Computed values

## hydroxylated (0001) surface of α-Al2O3 with a bridging OH density of 15.3 nm⁻², C atom (in a molecule with no bond to the surface; bonded to N and 2 C; C-N 1.36 Å, C-C 1.40 to 1.41 Å) of intact adsorbed benzotriazole, coverage 0.73 per nm²
r2SCAN ΔSCF on r2SCAN+rVV10 geometries results
remark: its lab check passed, but had no case like this
core-level C 1s binding energy (from the vacuum level of the adsorbate-free surface, calibrated to one measured line): 290.46 eV

## hafnon (hafnium orthosilicate), aluminum–fluorine complex (Al(Si)–F(O)), charge +1, spin 1/2, about C1 symmetry, nucleus: O with 1 Si at 1.63 Å and 2 Hf at 2.11 to 2.31 Å, 2.76 Å from the atom with the most spin
HSE06 hybrid DFT results
principal ¹⁷O hyperfine value (smallest in size): 1.33 MHz
principal ¹⁷O hyperfine value (middle in size): 1.45 MHz
principal ¹⁷O hyperfine value (largest in size): -17.8 MHz
core-polarization part of the isotropic ¹⁷O hyperfine coupling: 5.12 MHz

## a-InGaO (In:Ga = 1:5), Ga atom (bonded to 4 O; 3.53 Å from the defect) at interstitial H (charge -1; as H on metal; nearest metals In at 1.8 Å, Ga at 2.5 Å, Ga at 2.7 Å, Ga at 2.9 Å and Ga at 3.0 Å)
HSE06 on r2SCAN geometries results
remark: such values missed their lab check; a learned potential made the glass; usually not the lowest form at this charge
quadrupole coupling C_Q of ⁷¹Ga: 13.2 MHz

## gaseous VMe, name: methylvanadium
binary-encounter-Bethe (BEB) theory on G0W0 levels//ωB97X-D3(BJ) results
remark: not checked against measurements
peak total electron-impact ionization cross section: 8.96 Å²
electron energy at the peak of the ionization cross section: 66 eV

## Ga vacancy point defect near the junction of GaN(0001) and Al0.25Ga0.75N lattice-coherent with it in the plane, 3.6 Å into the GaN from interface 1, the Ga face, (0001), of GaN against Al0.25Ga0.75N, at a site bonded to 4 N, Fermi level at the VBM of GaN, against α-Ga
HSE06 hybrid DFT results
remark: one site in one model; the defect moves or rebonds away from this site; a hybrid's energy for a metal is a doubtful reference; not checked against measurements
formation energy (charge +3): 5.26 eV
formation energy (charge +2): 6.19 eV

## amorphous InGaZnO4 (cooled at 3 K/ps), O atom (bonded to 2 In, 1 Ga and 1 Zn; to 1 In, 1 Ga and 1 Zn without the defect; 2.65 Å from the defect) at an O vacancy with one H 3.7 Å away (charge -1; as H on metal; the missing O was bonded to 1 In, 1 Ga and 2 Zn; the metals nearest to the vacant site are Ga at 1.2 Å, Ga at 1.7 Å, Ga at 2.8 Å, Zn at 3.0 Å and In at 3.3 Å)
LAK on r2SCAN geometries results
remark: such values missed their lab check; a learned potential made the glass; it may ionize in a larger cell; metals trap two of the electrons, and in HSE06 such forms are almost never as stable as charge +1
quadrupole coupling C_Q of ¹⁷O: -2.70 MHz

## rearranged form of bare monoclinic HfO2(001), then modified (O replaced by 2 F: 11.4 per nm²), recoil ejection of HfF4 from the surface, kick along the outward normal to the group HfF4 as a whole with ligands that it shared with its neighbours, which has 2 Hf-O, 1 Hf-F and 4 F-Hf bonds to the surface and whose Hf lies 1.22 Å below the highest atom, 1.06 nm² cell at 0 K, one trajectory after a recoil of 19.1 eV
r2SCAN molecular dynamics results
remark: may be off, as the trajectory didn't conserve energy well
gain in potential energy (at 134.59 fs): 10.31 eV
gain in potential energy (at 164.08 fs): 10.75 eV
gain in potential energy (at 195.78 fs): 11.34 eV
gain in potential energy (at 235.88 fs): 11.37 eV
gain in potential energy (at 275.18 fs): 12.47 eV
gain in potential energy (at 316.13 fs): 12.77 eV

## uncovered (110) face of molybdenum, gain peak (mostly the C-O stretch of O bonded to C and Mo) in the infrared difference spectrum (after less before, reacting groups only, field normal to the surface, 20 cm-1 line width) of the step W(CO)6 → W(CO)5* + CO*, 1.1 nm² cell
r2SCAN+rVV10 results
remark: such values missed their lab check in r2SCAN+rVV10; the product may have lower forms
harmonic wavenumber: 1277 cm-1

## AlCl3 adsorbed on Al/Ni-terminated NiAl(110) precovered with 3.7 (Cp) per nm², 1.64 nm² cell
rev-vdW-DF2 results
remark: an adsorbed state may be short-lived
longest Al-Cl bond length within the adsorbate: 2.14 Å

## aqueous cleavage of the Si-Si bond of SiH(OH)-Si on an edge of a ten-atom cage cut from silicon and capped with H, as on a (100) face (a cluster model of silicon) by acid hydrolysis with H3O⁺, 3 further explicit waters, etchant at 1 mol/L, an alternative to the lowest path found, direct path with no adduct
LC-ωPBE-D3(BJ)/SMD//B3LYP-D4 results
remark: this method missed its lab check; probably too high, as the hydronium must stay beside the bond
Gibbs energy barrier at 25 °C (largest rise from the reactants or any minimum reached first): 158.7 kJ/mol

## rutile TiO2 [P42/mnm], Ga on Ti's site next to Mg on Ti's site, charge -3, atom: O with 1 Ti at 1.79 Å, 1 Ga at 1.93 Å and 1 Mg at 2.02 Å, 1.9 Å from the defect
PBEsol ΔSCF on r2SCAN geometries results
remark: such values missed their lab check
core-level O 1s binding-energy shift (relative to the perfect crystal): -0.15 eV

## a-GaZnO (Ga:Zn = 1:1), O atom (of those within 4 Å) whose 1s level changes most at interstitial H (charge -1)
r2SCAN ΔSCF results
remark: not checked against measurements; a learned potential made the glass; some sites aren't minima in HSE06; some sites include a lasting rearrangement of the glass; most sites probably have a lower form
scatter (1σ) of the core-level O 1s binding-energy shift (over 34 sites): 0.43 eV

## zircon-type ZrSiO4, chromium on the silicon site
r2SCAN meta-GGA results
unpaired electrons (charge +2): 0.0
unpaired electrons (charge +1): 1
unpaired electrons (charge 0): 2
unpaired electrons (charge -1): 3
unpaired electrons (charge -2): 4
local moment on the Cr atom (charge +1, in its PAW sphere): 0.93 μB

## fluorine at the [1-10] tilt Σ11 (332) symmetric coincidence-site-lattice grain boundary in FCC Cu, most stable interstitial site, one solute atom per 1.20 nm²
r2SCAN meta-GGA results
remark: this method missed its lab check
segregation energy from a substitutional site in bulk Cu (negative if bound): -0.75 eV

## Si–O bond cleavage in Si(OH)3-OSi(OH)2F (a cluster model of SiO2) by HF in aqueous solution, 3 further explicit waters, etchant at 1 mol/L, associative path
PBE0-D3(BJ)/SMD//B3LYP-D4 results
remark: this method missed its lab check
Gibbs energy of the product complex relative to the separated reactants (25 °C): 0.7 kJ/mol

## elementary step CH3CH2OH* → CH3CHOH* + H* on CO-covered Ir(111) with 7.8 preadsorbed CO per nm², 1.03 nm² cell
r2SCAN+rVV10//rev-vdW-DF2 results
remark: not checked against measurements; the layer rearranges into a higher form than its reference, and a lower one may exist
reaction energy (each species adsorbed separately): 0.02 eV

## SiO2 on the polar faces of 4H-SiC, Si atom (bonded to 4 C at 1.79 to 1.90 Å; bonded to the added C; 5.8 Å into the 4H-SiC from the interface at the Si face (0001) of 4H-SiC) at interstitial C (charge 0; spin moment 2 μB; 6.8 Å into the 4H-SiC from the interface at the Si face (0001) of 4H-SiC) in a stack
HSE06 ΔSCF results
remark: atoms' shifts narrowly missed their lab check; one small model of the interface; the mean of any spin-split line; the frozen core made Si's shifts 12% too large in test molecules
core-level Si 2p binding-energy shift (relative to the same atom without the defect): -0.25 eV

## atomic N on the Si-terminated C49-TiSi2(021) surface, axes a < c < b, 1.2 N atoms/nm², most stable site
rev-vdW-DF2 results
remark: the real surface would probably be partly covered by its own adatoms
vibrational frequency of N in the fixed host (lowest of three modes): 306 cm⁻¹
vibrational frequency of N in the fixed host (middle of three modes): 365 cm⁻¹
vibrational frequency of N in the fixed host (highest of three modes): 782 cm⁻¹

## α-cristobalite SiO2(101) with 4.9 single silanols per nm², gain peak (mostly the O-H stretch of weakly hydrogen-bonded OH bonded to Si; the higher in wavenumber of 2 such) in the infrared difference spectrum (after less before, reacting groups only, field normal to the surface, 20 cm-1 line width) of the step La-O-H* + HfCl4 → La-O-HfCl3* + HCl (earlier: LaCp3 binds at O-H and loses Cp as CpH, then H2O replaces the grafted group's Cp with OH, releasing CpH (twice)), 1.6 nm² cell
r2SCAN+rVV10 results
remark: not checked against measurements; other bonds also changed, which the equation doesn't show; the product may have lower forms
infrared intensity gained (per cell, as that of one line of the same height): 22 km/mol

## aqueous [Hg(HSO4)(H2O)5]⁺, octahedral, singlet, ligand bound by 1 sulfuryl O, protonated at sulfuryl O; ligand, in any protonation state: sulfate
ωB97M-V/SMD//B3LYP-D4 with no outer waters results
intrinsic atomic orbital charge on Hg: 1.53 e
intrinsic atomic orbital charge on the hydrogen sulfate ligand: -0.94 e
mean intrinsic atomic orbital charge per water ligand: 0.08 e
intrinsic atomic orbital charge on the most positive H: 0.439 e

## hexagonal gallium(III) nitride, aluminum–nitrogen complex (Al(Ga)–N(i)), charge +1, Cs symmetry, local vibrational mode: the 3rd highest of 6
RPBE at r2SCAN's lattice results
remark: may lie within the host's longitudinal optical band
harmonic wavenumber: 753 cm-1

## polar orthorhombic (Pca21) Hf0.5Zr0.5O2 with Y on 12.5% of the cation sites and F on 6.25% of the anion sites, stress-free, one quasi-random Hf14Zr14Y4O60F4 cell, lowest unconstrained path found for polarization reversal in 32 formula units
r2SCAN+rVV10 results
volume per cation site (at the transition state): 34.23 Å³
calculated band gap (at the transition state): 4.65 eV

## amorphous 1:3:2 indium-gallium-zinc oxide, O atom (bonded to 1 In, 1 Ga and 1 Zn; 3.28 Å from the defect) at an O vacancy (charge +2; the missing O was bonded to 1 In, 1 Ga and 2 Zn; nearest metals Ga at 1.9 Å, Zn at 2.3 Å, Zn at 2.3 Å, In at 2.8 Å and Zn at 3.4 Å)
r2SCAN meta-GGA results
remark: such values missed their lab check; a learned potential made the glass
quadrupole coupling C_Q of ¹⁷O: 5.08 MHz
field-gradient asymmetry η: 0.34

## cobalt [P63/mmc], under a constant hydrostatic pressure of 8 GPa, in tension along [0001], other stresses relaxed, stress and strain counted from the hydrostatic state
DFT (PBEsol) results
remark: past the first instability in PBEsol
lowest phonon frequency (over a small supercell's wavevectors without the translations, negative if imaginary, at 12.5% tensile strain): -1.73 THz
lowest phonon frequency (over a small supercell's wavevectors without the translations, negative if imaginary, at 20% tensile strain): -4.00 THz

## reaction CoCl2* → CoCl* + Cl* on Si-terminated CoSi2(111) precovered with 5.4 CH3 per nm², 1.12 nm² cell
optB88-vdW//rev-vdW-DF2 results
remark: this method puts whole depositions too far uphill; the surface itself rearranges; the layer rearranges into a lower form than its reference
reaction energy (each species adsorbed separately): -0.47 eV

## Pd cluster of 4 atoms on the Si(111) surface, each top Si site bearing a single CH3, unreacted with the surface
r2SCAN+rVV10 results
remark: this method missed its lab check; an atom lies within the surface; the lowest form lies wholly beneath the top layer; the two forms lie at unlike depths, so it's no preference of shape; the flat form isn't level
energy of the heaped or upright form less the flat-lying form: 6.64 eV

## w-AlN(0001) capacitor (Cr(111) electrodes, shorted, V = 0), 8 cation planes thick, bcc Cr strained to fit the film, abrupt single-domain model
spin-polarized r2SCAN+rVV10 on geometries relaxed without spin results
remark: the same calculation in r2SCAN+rVV10 missed its lab check; an electrode reconstructed; includes any change in the interface's bonding
change in the electron barrier on polarization switching (pointing away from the electrode minus toward it): -0.42 eV

## O vacancy near the interface of an amorphous HfO2 layer on a WS2 monolayer, 3.2 Å into the amorphous HfO2 from interface 1, total charge 0, reaction: among the atoms of the O vacancy + H2, a step that breaks Hf-H and forms Hf-H
HISS results
remark: one path at one site in one model; the start was held apart, and is no minimum; not checked against measurements
reaction energy (final less initial state): -1.47 eV

## near-interface V_Si in a SiO2/Si0.75Ge0.25(001) stack (Si0.75Ge0.25 strained to Si), 0.9 Å into the Si0.75Ge0.25 from interface 1
HISS results
remark: one site in one model; the defect moves or rebonds away from this site; includes a wider rearrangement of the stack; the same calculation in HSE06 missed its lab check
transition level above valence band of Si0.75Ge0.25 (0/-1): 0.80 eV

## an O vacancy with added Cl near the interface of Si4O5N2 on Si(001), 0.3 Å into the amorphous Si4O5N2 from interface 1
HSE06 hybrid DFT results
remark: one site in one model; not checked against measurements
binding energy (positive if bound) relative to a free Cl atom (Fermi level at the VBM of Si): 2.39 eV

## ScAl [Pm-3m], iridium on the aluminum site
r2SCAN meta-GGA results
Bader charge of Ir: -2.71 e
magnetic moment of Ir: 0 μB
relaxation volume: -6.3 Å³
shortest Ir-Sc distance: 2.85 Å
shortest Ir-Al distance: 3.40 Å

## H transfer from the CH3CH(CH2)CH3 ligand of adsorbed Ru(CH3CH(CH2)CH3)F4 to the Al/Ru-terminated RuAl(110) surface, giving Ru(CH3C(CH2)CH3)F4* + H*
harmonic transition-state theory on RPBE//rev-vdW-DF2 results
log10 of the forward rate constant in s⁻¹ (200 °C): 0.7
log10 of the forward rate constant in s⁻¹ (300 °C): 2.7
log10 of the forward rate constant in s⁻¹ (400 °C): 4.2
log10 of the backward rate constant in s⁻¹ (300 °C, per site at unit coverages): -1.5